Simulation summary

Ba2TiSnSe6 (space group Fm-3m, #225) / TPSS (remark: doubtful) / N(E) within ~0.2 eV of EF: 0.414 states/eV per atom
NiZnSi (space group Imma), on the lattice of NiZnGa / SOGGA / total magnetic moment per atom: 0.00 μB per atom
TlCu3Se2 (space group C2/m, #12) / PET-OMat-S (machine-learned potential) / E_f: -0.20 eV atom⁻¹
HfTi3Zn2 (space group P4mm, #99), on the lattice of HfTi3Cu2 / HSE06 / calculated energy band gap: 0.00 eV